crystal & case & method & remark & result \\
\hline
H interstitial at the SiO2/Si0.5Ge0.5(001) interface (Si0.5Ge0.5 strained to Si) & 1.1 Å into the amorphous SiO2 from interface 2, bonded to 2 Si at charge +1, bonded to 1 Si at charge -1, Fermi level at the VBM of Si0.5Ge0.5, against H2 molecules & HSE06 & one site in one model; its rebonding leaves an atom further out short of a bond; its depth differs with its charge; not checked against measurements & formation energy (charge -1) 1.44 eV \\
Al at the Ga site near the GaN(0001) interface with Al2O3 on top & 0.8 Å into the GaN from interface 1, the Ga face, (0001), of GaN against Al2O3, at a site bonded to 3 N + 1 O, Fermi level at the VBM of GaN, against fcc Al and α-Ga & r2SCAN & one site in one model; not checked against measurements & formation energy (charge 0) -2.04 eV \\
Cl at an interstitial site in a-Ga2O3 & at a site where it rests at charge -1 as a chloride ion, with Cl bonded to Ga at 2.33 Å, Fermi level at the conduction band minimum, against ½Cl2 & HISS & a learned potential made the glass; not checked against measurements; one site in one model; includes a lasting rearrangement of the glass & formation energy (charge -1) -2.42 eV \\
W on Si's site near the interface of pseudomorphic Si0.75Ge0.25 on Si(001) & 2.1 Å into the Si0.75Ge0.25 from interface 1, at a site bonded to 4 Si, Fermi level at the VBM of Si0.75Ge0.25, against bcc W and Si & HSE06 & one site in one model; a hybrid's energy for a metal is a doubtful reference; not checked against measurements & formation energy (charge 0) 3.83 eV; formation energy (charge -1) 4.64 eV \\